DFT results

crystal, space group, functional, net moment [μB/atom]
ZrTiCu2, P3m1, DFT (r2SCAN), 0.00
monoclinic Cu2SiSe3, No. 9, DFT (r2SCAN), 0.00
tetragonal Ta2OsB2, No. 128, DFT-PBE, 0.00
rhombohedral RbAgTa2O6, No. 146, DFT (r2SCAN), 0.00